DFT results

When a surface Zr atom (bonded to 6 O; 1.8 Å below the adsorbate-free surface's top heavy atom) beside intact adsorbed Ti(NMe2)4 on hydroxylated monoclinic ZrO2(-111), with 4.5 bridging OH per nm² (coverage 0.75 per nm²) is calculated with PBEsol ΔSCF on r2SCAN+rVV10 geometries (remark: its lab check passed, but had no case like this; its calibration, in a metal, may not carry over; a bond of the surface opens; less sure for a transition metal in a compound), the Zr 3d5/2 binding energy (referenced to the vacuum level of the adsorbate-free surface, calibrated to one measured line) is 185.91 eV.